First-principles data

Formula  Symmetry  Method  Calculated bandgap [eV]
trigonal AuBi$_4$Te$_7$  P$\bar{3}$m1  r²SCAN+rVV10  0.00